r2SCAN + a Boltzmann size-effect model run on Nb5B6 (space group Cmmm), (001) top surface, current along [100], single crystal with fully diffuse surfaces, with the a axis shorter than b (remark: not checked against measurements; its bulk resistivity comes from a calculation that missed its lab check) finished: ρ_film (5 nm, 295 K) = 22.4 micro-ohm cm, ρ_film (10 nm, 295 K) = 16.8 micro-ohm cm, ρ_film (20 nm, 295 K) = 13.7 micro-ohm cm
r2SCAN + a Boltzmann size-effect model run on Ni3Sn4 (space group C2/m), (001) top surface, current along [010], single crystal with fully diffuse surfaces (remark: not checked against measurements; its bulk resistivity comes from a calculation that missed its lab check) finished: ρ_film (5 nm, 295 K) = 18.3 micro-ohm cm, ρ_film (10 nm, 295 K) = 13.8 micro-ohm cm, ρ_film (20 nm, 295 K) = 11.4 micro-ohm cm